First-principles data

MACE-MPA-0 (machine-learned potential) gives CaScMn₂Ge₂ (P3̄m1) (remark: without LO-TO splitting) a maximum zone-center phonon frequency (no LO-TO splitting) of 218 cm⁻¹.